DFT results

Compound  Case  Theory  Remark  Result
NMe3 adsorbed on Mo(110), with half a layer of O in threefold hollows (2×1)  undissociated, 0.89 molecules/nm²  rev-vdW-DF2  not checked against measurements  adsorption energy (negative if bound) -0.90 eV
WBr₄* on W(110)  -  optB88-vdW//rev-vdW-DF2  the same calculation in rev-vdW-DF2 missed its lab check; some starts fell apart, so it may be short-lived  adsorption energy E_ads (negative = bound) -5.68 eV; formation energy with W(s), HBr(g) and H₂(g) as reference states -6.13 eV
Ta(NMe2)5 adsorbed on α-quartz SiO2(0001) with 9.7 geminal silanols per nm²  undissociated, 0.70 molecules/nm²  rev-vdW-DF2//r²SCAN+rVV10  the same calculation in r2SCAN+rVV10 missed its lab check  adsorption energy (negative if bound) -0.60 eV
HF* on the Mo/N-terminated β-Mo₂N(001) surface  -  optB88-vdW//rev-vdW-DF2  the same calculation in rev-vdW-DF2 missed its lab check  adsorption energy E_ads (negative = bound) -0.50 eV
OH adsorbed on the clean AlN(101̄0) surface  undissociated, 1.08 molecules/nm²  RPBE-D3//r²SCAN+rVV10  not checked against measurements  adsorption energy (negative if bound) -3.26 eV
adsorption system of SiH₄ on hydroxylated HfO₂(1̄11) (monoclinic phase), 2.3 terminal and 2.3 bridging OH nm^-2  undissociated, 0.76 molecules/nm²  RPA+rSE@PBEsol//r²SCAN+rVV10  not checked against measurements  adsorption energy (negative if bound) -0.39 eV
HfCp2Me2 adsorbed on Ru(0001), with a full layer of H in fcc hollows  undissociated, 0.99 molecules/nm²  vdW-DF2  not checked against measurements  adsorption energy (negative if bound) -0.59 eV
Cl₂ on rutile TiO₂(110) with a chlorinated surface of 2.6 terminal and 2.6 bridging Cl per nm²  undissociated, 0.87 molecules/nm²  rev-vdW-DF2//r²SCAN+rVV10  not checked against measurements; depends on the slab's thickness  adsorption energy (negative if bound) -0.74 eV
atomic Br adsorbed on Si-terminated C49-TiSi2(021) (axes a < c < b)  -  RPBE//rev-vdW-DF2  the same calculation in rev-vdW-DF2 missed its lab check  adsorption energy E_ads (negative = bound) -2.72 eV; ΔE_f [HBr(g)/H₂(g) reference] -1.13 eV
HCN* on Ir(111)  -  r²SCAN+rVV10//rev-vdW-DF2  the same calculation in rev-vdW-DF2 missed its lab check  adsorption energy E_ads (negative = bound) -1.67 eV; ΔE_form with CH₄, NH₃ and H₂ gases as the energy reference 1.92 eV
thiophene adsorbed on Co(0001), with a full layer of H in fcc hollows  undissociated, 1.19 molecules/nm²  r²SCAN+rVV10  not checked against measurements; at best metastable, as a reacted form is lower in r2SCAN+rVV10  adsorption energy (negative if bound) -0.49 eV
SiH2(NHtBu)2 adsorbed on Si(100)-(2×1), with one H on each dimer atom  undissociated, 0.42 molecules/nm²  ωB97M-V//r²SCAN+rVV10  not checked against measurements  adsorption energy (negative if bound) -0.64 eV
AlF3 adsorbed on Al/Ir-terminated IrAl(110)  -  optB88-vdW//rev-vdW-DF2  the same calculation in rev-vdW-DF2 missed its lab check  adsorption energy E_ads (negative = bound) -2.30 eV; formation energy with Al(s), HF(g) and H₂(g) as reference states -6.36 eV
Co(CO)3(NO) adsorbed on hydroxylated monoclinic ZrO2(-111), with 4.5 bridging OH per nm²  coverage 0.75 per nm², intact  RPBE-D3//r²SCAN+rVV10  not checked against measurements  adsorption energy (negative if bound) -0.42 eV
Bi(OtBu)3 adsorbed on bare Cu(111)  undissociated, 0.67 molecules/nm²  r²SCAN+rVV10  this method missed its lab check  adsorption energy (negative if bound) -2.72 eV
SiCl₃N(C(CH₃)(NCH₃))(CH₃) on Si-terminated CoSi₂(111)  -  optB88-vdW//rev-vdW-DF2  the same calculation in rev-vdW-DF2 missed its lab check; a lower, chelated state may have been missed  adsorption energy E_ads (negative = bound) -0.75 eV; formation energy relative to CH₄(g), NH₃(g), SiH₄(g), HCl(g) and H₂(g) 0.56 eV